Computed values

Compound	Space group	System	Theory	Remark	Result
PbSnTe2	#160	H interstitial, in the growth limit that most favours this defect	r²SCAN+rVV10 with HSE06 band edges	further charges may be stable	formation energy with the Fermi level at midgap 0.96 eV
CuInS5Zn3	#1	(01-2) facet, outermost layer CuS, subsurface InS and, on the other side, outermost layer Cu, subsurface S	DFT (r2SCAN)	-	avg. surface energy γs 0.56 J/m²; mean tensile surface stress τ (in-plane average) 0.0 N/m